{"formula": "tetragonal Mg8CaSrGe6", "sg": "I4/mmm", "xc": "hybrid DFT (HSE06)", "average DOS within approximately ±0.4 eV of the Fermi level [states/eV per atom]": 0.124}
{"formula": "(11-20)-oriented rhombohedral Al2CuNi surface", "sg": "R3m", "case": "4.1 Å thick film", "xc": "DFT-LDA", "remark": "doubtful: it includes the strain energy of another functional's geometry", "surface energy per unit area [J/m²]": 1.83}